{"formula": "La3SnO3", "sg": "C2/m", "case": "gallium dopant on a tin site, substitution level 1/4", "xc": "PBEsol", "remark": "doubtful", "energy of substitution [eV]": 0.82}
{"formula": "Ta3Nb4", "sg": "I4/mmm", "case": "molybdenum dopant on a tantalum site (site 1 of 2), substitution level 1/15", "xc": "PET-OMat-S (machine-learned potential)", "energy of substitution [eV]": -0.22}
{"formula": "SrBi2O6", "sg": "P-31m", "case": "titanium dopant on a bismuth site, substitution level 1/6", "xc": "HSE06", "remark": "doubtful: it includes the strain energy of another functional's geometry", "energy of substitution [eV]": -4.61}
{"formula": "MgLa2Zn3In4", "sg": "C222", "case": "germanium dopant on an indium site (site 2 of 3), substitution level 1/12", "xc": "LDA", "remark": "doubtful: it includes the strain energy of another functional's geometry", "energy of substitution [eV]": 0.23}
{"formula": "Mg7Sn", "sg": "I4/mmm", "case": "bismuth dopant on a tin site, substitution level 1/9", "xc": "r2SCAN", "energy of substitution [eV]": 0.14}
{"formula": "SiSb4Te7", "sg": "P-3m1", "case": "phosphorus dopant on a silicon site, substitution level 1/4", "xc": "rVV10", "energy of substitution [eV]": 0.58}
{"formula": "KAsS3", "sg": "P1", "case": "chlorine dopant on a sulfur site (2-fold site), substitution level 1/18", "xc": "PBEsol", "energy of substitution [eV]": 0.17}
{"formula": "A15 triniobium aluminide", "case": "magnesium dopant on a niobium site, substitution level 1/24", "xc": "BLYP", "remark": "doubtful: it includes the strain energy of another functional's geometry", "energy of substitution [eV]": 0.26}
{"formula": "Ti3TaMo8", "sg": "Immm", "case": "iron dopant on a molybdenum site (next to 4 Mo, 1 Ta and 3 Ti), substitution level 1/24", "xc": "vdW-DF2", "energy of substitution [eV]": 0.19}
{"formula": "Ba2LuBiO6", "sg": "C2/m", "case": "germanium dopant on a bismuth site, substitution level 1/4", "xc": "r2SCAN", "energy of substitution [eV]": -0.42}
{"formula": "Ta3B2", "sg": "P4/mbm", "case": "Ti substituting for Ta (12-fold site), 1 in 18", "xc": "r2SCAN", "energy of substitution [eV]": -0.07}
{"formula": "Rh3In", "sg": "I4/mmm", "case": "Ge substituting for In, 1 in 8", "xc": "PBEsol", "energy of substitution [eV]": -0.37}
{"formula": "IrSn2", "sg": "Fm-3m", "case": "indium dopant on a tin site, substitution level 1/16", "xc": "r2SCAN", "energy of substitution [eV]": -0.04}
{"formula": "L12 AuCu3", "sg": "Pm-3m", "case": "Lu substituting for Au, 1 in 8", "xc": "r²SCAN+SOC", "remark": "doubtful: it includes the strain energy of another functional's geometry", "energy of substitution [eV]": 0.03}
{"formula": "Ag2TeS2Se", "sg": "Cc", "case": "polonium dopant on a tellurium site, substitution level 1/8", "xc": "r²SCAN+SOC", "remark": "doubtful: it includes the strain energy of another functional's geometry", "energy of substitution [eV]": 0.27}
{"formula": "ordered W1.5Mo1.5Al", "sg": "R32", "case": "gallium dopant on an aluminum site, substitution level 1/8", "xc": "PBEsol", "energy of substitution [eV]": 0.26}
{"formula": "FrRbMnF5", "sg": "Pmmm", "case": "germanium dopant on a manganese site, substitution level 1/4", "xc": "r2SCAN", "remark": "doubtful: the cell isn't fully relaxed", "energy of substitution [eV]": 1.52}
{"formula": "Ta2Nb5", "sg": "C2/m", "case": "titanium dopant on a niobium site (next to 9 Nb and 5 Ta), substitution level 1/20", "xc": "r2SCAN", "energy of substitution [eV]": 0.10}
{"formula": "Sr2AgGa4Ge3", "sg": "C222", "case": "silicon dopant on a gallium site (site 2 of 3), substitution level 1/12", "xc": "PBEsol", "energy of substitution [eV]": 0.57}
{"formula": "ordered Ta0.5Nb2.5Ir", "sg": "P-4m2", "case": "hafnium dopant on a niobium site (site 2 of 2), substitution level 1/20", "xc": "HSE06", "energy of substitution [eV]": -0.04}
{"formula": "Zr3Ta2C5", "sg": "C2/m", "case": "W substituting for Ta, 1 in 6", "xc": "PET-OMat-S (machine-learned potential)", "energy of substitution [eV]": 1.57}
{"formula": "MnGa12", "sg": "Im-3", "case": "cobalt dopant on a manganese site, substitution level 1/4", "xc": "r2SCAN", "remark": "doubtful", "energy of substitution [eV]": 0.26}
{"formula": "Cu2Al3", "sg": "P-3m1", "case": "cadmium dopant on a copper site, substitution level 1/12", "xc": "PET-OMat-S (machine-learned potential)", "energy of substitution [eV]": 1.88}
{"formula": "WNi6Ga", "sg": "P4/mmm", "case": "silicon dopant on a gallium site, substitution level 1/4", "xc": "PET-OMat-S (machine-learned potential)", "energy of substitution [eV]": -0.13}